Computed values

formula, space group, system, theory, remark, result
silica, "P4₂/mnm, tetragonal", "rutile-type structure, in tension along [100], other stresses relaxed", DFT (r2SCAN), past the first instability in r2SCAN, strain energy (at 12.5% tensile strain) 107.1 meV/atom; strain energy (at 15% tensile strain) 145.6 meV/atom; strain energy (at 17.5% tensile strain) 186.2 meV/atom; strain energy (at 20% tensile strain) 227.6 meV/atom; strain energy (at 22.5% tensile strain) 268.6 meV/atom; strain energy (at 25% tensile strain) 308.6 meV/atom
the reaction AlBrI* → AlBr* + I* on D023-ZrAl3(110), -, -, non-spin-polarized r2SCAN+rVV10//rev-vdW-DF2, the same calculation in rev-vdW-DF2 missed its lab check; these minima needn't be the lowest, forward barrier from the local minimum just before the transition state 0.153 eV; reverse barrier from the local minimum just after the transition state 0.142 eV
alpha-alumina, -, "zinc–nitrogen complex (Zn_{Al}–N_{O}), charge -1, spin 1/2, about C1 symmetry", DD-PBE0 on HSE06 geometries, -, net spin on all the Al atoms 0.00 electrons; net spin on all the N atoms 0.81 electrons; net spin on all the O atoms 0.14 electrons; net spin on all the Zn atoms 0.04 electrons
N₂H₄* → 2 NH₂* on CH₂CHCH₂-precovered Ru(0001) (2.9 CH₂CHCH₂/nm²), -, 1.02 nm² cell, r2SCAN+rVV10//rev-vdW-DF2, the same calculation in rev-vdW-DF2 missed its lab check on clean surfaces' barriers, "activation barrier from the adsorbed reactant 0.34 eV; reverse activation barrier from the separately adsorbed products 2.49 eV; energy of the transition state less that on the clean surface, both relative to the gas 0.56 eV"
N on Si's site with added H near the interface of HfO2 on Si(001), -, "1.8 Å into the Si from interface 1, the upper (001) face of Si against HfO2", DFT (r2SCAN), one site in one model; includes a wider rearrangement of the stack; its depth differs with its charge; not checked against measurements, binding energy (positive if bound) relative to a free H atom (charge 0 before and after) 4.79 eV; binding energy (positive if bound) relative to a free H atom (Fermi level at the VBM of Si) 3.75 eV; binding energy (positive if bound) relative to a free H atom (Fermi level at mid-gap of Si) 3.37 eV; binding energy (positive if bound) relative to a free H atom (Fermi level at the CBM of Si) 2.99 eV
purple plague, "Fm3̄m, cubic", "isolated 0.35 nm thick (111) slab, 3 atomic layers, both faces Al-terminated and cut 0.87 Å above the next Au layer, 300 K, current along [10-1]", PBEsol + non-self-consistent spin-orbit coupling on rescaled r2SCAN geometries, not checked against measurements, ballistic conductance per width 4.59 G₀/nm; ballistic conductance per cross-sectional area 1.03 ×10¹⁵ S/m²; ratio to the bulk's ballistic conductance per area 1.54; ratio to the bulk's conductivity (at the same constant relaxation time) 1.51
amorphous HfO2 with 6.7 OH per nm², -, "C atom (in a molecule with no bond to the surface; bonded to 3 H and C; one of 2 alike) of intact adsorbed 3-hexyne, coverage 0.84 per nm²", r2SCAN+rVV10, "one small patch, and a learned potential made the glass", bond length C-H 1.09 Å; bond length C-C 1.53 Å; height above the adsorbate-free surface's top heavy atom 0.3 Å
amorphous In-Zn mixed oxide with a molar In-to-Zn ratio of 2:1, -, "O atom (bonded to 3 In and 1 Zn at 2.04 to 2.17 Å) (the lower in coupling of 2 such), defect-free, quenched sample 5", DFT (r2SCAN), "such values missed their lab check; a learned potential made the glass; the sign means little, as η is near 1", quadrupole coupling C_Q of ¹⁷O 0.90 MHz; field-gradient asymmetry η 0.93
amorphous Ga-Zn mixed oxide with a molar Ga-to-Zn ratio of 1:1, -, O atom (of those within 4 Å) whose 1s level changes most at an O vacancy (charge +2), LAK with a full core hole on r2SCAN geometries, such values missed their lab check; a learned potential made the glass; most sites include a lasting rearrangement of the glass, "onset of the O K-edge absorption (where the cross-section reaches 0.25 Mb, with 1 eV broadening, calibrated to ZnO's measured peak, mean over 36 sites) 532.33 eV; onset of the O K-edge absorption (where the cross-section reaches 0.25 Mb, with 1 eV broadening, calibrated to ZnO's measured peak, lowest of 36 sites) 531.25 eV; onset of the O K-edge absorption (where the cross-section reaches 0.25 Mb, with 1 eV broadening, calibrated to ZnO's measured peak, highest of 36 sites) 533.20 eV; scatter (1σ) of the onset of the O K-edge absorption (over 36 sites) 0.49 eV; onset of the O K-edge absorption (where the cross-section reaches 0.25 Mb, with 1 eV broadening, calibrated to ZnO's measured peak, mean over the 12 sites where it's bonded to 2 Ga and 1 Zn) 532.28 eV; onset of the O K-edge absorption (where the cross-section reaches 0.25 Mb, with 1 eV broadening, calibrated to ZnO's measured peak, mean over the 3 sites where it's bonded to 2 Ga and 2 Zn) 532.51 eV"
BaZrO₃ perovskite with 2 N on O sites and 1 oxygen vacancy per 8 f.u., -, "lowest arrangement found, stress-free, space group Pm, pseudocubic axes a ≤ b ≤ c", DFT-PBEsol, not checked against measurements; functionals disagree on whether it's polar; its symmetry isn't settled; includes local shifts around the defects, mean polar displacement of Zr along a 0.000 Å; mean polar displacement of Zr along b 0.013 Å; mean polar displacement of Zr along c 0.009 Å
Cl–Si(100)(2×1) with one Si–Cl bond per dimer atom, -, "surface Si atom (bonded to Cl and 2 Si, and to B of the adsorbate; 1.8 Å below the adsorbate-free surface's top heavy atom) beside reacted BH3 (inserted into a surface Si-Si bond), coverage 0.85 per nm²", r2SCAN on r2SCAN+rVV10 geometries, other products may be lower, "Bader charge of Si (ground state) 1.38 e; Bader charge of Si (with the core hole, counting its charge) 0.17 e"
Ta, P42/mnm, interstitial Mn, PBEsol on r2SCAN geometries, not checked against measurements, solution energy (against bulk Mn) 1.58 eV
rutile titanium dioxide, -, "manganese substituting for titanium (Mn_{Ti}), charge -1, spin 2, about D2h symmetry, nucleus: O with 2 Ti at 1.86 to 1.87 Å and 1 Mn at 2.09 Å, 2.09 Å from the atom with the most spin, mean of 2 alike", r2SCAN on HSE06 geometries, in a test radical the isotropic part was over 25% off the all-electron value, isotropic ¹⁷O hyperfine coupling a -13.5 MHz; axial ¹⁷O hyperfine coupling b (A∥ = a + 2b) -0.69 MHz
bare Mo(110) surface, -, "gain peak (mostly the C-H stretch of CH bonded to two C and O) in the infrared difference spectrum (after less before, reacting groups only, field normal to the surface, 20 cm-1 line width) of the step AlMe2(OiPr) → AlMe(OiPr)* + Me*, 1.1 nm² cell", r2SCAN+rVV10, such values missed their lab check in r2SCAN+rVV10; the product may have lower forms, harmonic wavenumber 2768 cm-1
bilayer of GaSe-type Ga2SeTe (Se-Ga-Ga-Te from the bottom) in AbbA CbbC stacking, -, "sites lettered from the bottom, anions in capitals", DFT (LDA), not checked against measurements, valence band maximum relative to the vacuum above -4.983 eV; conduction band minimum relative to the vacuum above -4.043 eV
β-Si3N4(0001) with 6.0 NH2 and 6.0 NH per nm², -, "band of the Si-N stretch of NH2 bonded to Si (one mode per cell) at the reacting site after the step N-H* + N-HfCl3* → (N)2HfCl2* + HCl (earlier: HfCl4 binds at N-H and loses Cl as HCl), 1.5 nm² cell", r2SCAN+rVV10, not checked against measurements; the product may have lower forms, "infrared intensity (per cell, field normal to the surface) 71 km/mol"
hydroxylated hexagonal La₂O₃(0001) (10.0 OH/nm²), -, "O atom (bonded to Mo) of intact adsorbed MoO2Cl2, coverage 0.83 per nm²", PBEsol ΔSCF on r2SCAN+rVV10 geometries, "its lab check passed, but had no case like this; one of several forms of this termination; the surface is metastable, as it has a lower form; partly dissociated, with a bond stretched by over 18%; a bond of the surface opens; a little less sure, as it converged slowly", "core-level O 1s binding energy (from the vacuum level of the adsorbate-free surface, calibrated to one measured line) 534.35 eV"
zinc-blende InP, F-43m, "interstitial Au, charge +1, no free-carrier scattering, 1e20 defects/cm³", HSE06 (partly with r2SCAN force constants) + T-matrix and Boltzmann transport, "the same calculation in r2SCAN missed its lab check on dopants that give free carriers; the defect's scattering is probably a little low; rough, as an atom is too loosely held to be harmonic", mean phonon-defect scattering rate from the force-constant change alone (0.5 THz) 0.053 ns⁻¹; mean phonon-defect scattering rate from the force-constant change alone (1 THz) 2.0 ns⁻¹; mean phonon-defect scattering rate from the force-constant change alone (1.5 THz) 69 ns⁻¹; mean phonon-defect scattering rate from the force-constant change alone (2 THz) 74 ns⁻¹; mean phonon-defect scattering rate from the force-constant change alone (3 THz) 75 ns⁻¹
ordered Ga₀.₈₇₅Al₀.₁₂₅As, "F4̄3m, cubic", "rhodium substituting for gallium (Rh_{Ga}), an ordered alloy, on the 4a site with 4 As neighbours at a mean 2.46 Å", hybrid DFT (HSE06), "unreliable, as a larger cell changes the relaxation energy greatly", relaxation energy (hole capture at charge -1) 0.13 eV; mean phonon energy (hole capture at charge -1) 24 meV
product-side complex on the gas-phase ligand-exchange pathway from MoO₂Cl₂ + Ga(CH₃)₃ to MoO₂(CH₃)Cl + Ga(CH₃)₂Cl, -, singlet, ωB97X-D3(BJ), -, entropy at 298 K and 1 bar relative to the separated reactants -171.8 J/(mol K); O-Ga distance (additional bond between the two reactants) 2.05 Å; O-Ga Mayer bond order (additional bond between the two reactants) 0.38; total Hirshfeld charge on the first reactant's atoms -0.12 e
amorphous In-Ga-Zn oxide (In:Ga:Zn = 3:2:1), -, "O atom (neighbours In at 2.06 Å (which has 5 O), In at 2.09 Å (5 O), In at 2.10 Å (6 O); 2.58 Å from the defect) at an O vacancy holding one H (charge -1; as H on metal; the missing O was bonded to 3 In; nearest metals In at 1.9 Å, In at 2.0 Å, In at 2.4 Å, In at 3.0 Å and Ga at 3.5 Å)", LAK ΔSCF on r2SCAN geometries, "not checked against measurements; a learned potential made the glass; metals trap two of the electrons, and in HSE06 such forms are almost never as stable as charge +1; without the cell's charged background, about 0.2 eV higher per unit of positive charge", core-level O 1s binding-energy shift (relative to its element's mean in the defect-free film) -0.79 eV
SiO2 on Si0.75Ge0.25(110) strained to Si, -, "Si dangling bond (backed by three Si, a centre of the Pb family) near the interface, 0.7 Å into the Si0.75Ge0.25 from interface 2, total charge 0, reaction: Si-H + H2O → Si-OH + H2", DFT (r2SCAN), one path at one site in one model; the bonds that change differ from those named; the products have a lower arrangement; not checked against measurements, energy of the final state relative to the neutral passivated site alone and H2O in the gas 0.75 eV
the reaction BF3* → BF2* + F* on Rh(100), -, -, harmonic transition-state theory on rev-vdW-DF2, this method missed its lab check on barriers, "log10 of the forward rate constant in s⁻¹ (200 °C) 3.9; log10 of the forward rate constant in s⁻¹ (300 °C) 5.2; log10 of the forward rate constant in s⁻¹ (400 °C) 6.1; log10 of the backward rate constant in s⁻¹ (300 °C, per site at unit coverages) 10.3; log10 of the reaction probability per collision from the gas (300 °C) -7.8"
heavily doped InAs (F-43m) with 3.12% substitution of In by Zr ([Zr] = 5.6×10²⁰ cm⁻³), -, "periodic array of neutral dopants, at the undoped r2SCAN+rVV10 lattice, site symmetry 222, no spin-orbit coupling", LAK on r2SCAN geometries, "the same calculation in HSE06 missed its lab check; another form is close in energy, and other methods may prefer it; dopant states pin the Fermi level, so the carrier count is an estimate", rise of the absorption edge (undoped host with as many electrons in rigid bands) 0.376 eV; optical effective mass (undoped host with as many electrons in rigid bands) 0.0999 m_e; unscreened plasma energy (undoped host with as many electrons in rigid bands) 0.480 eV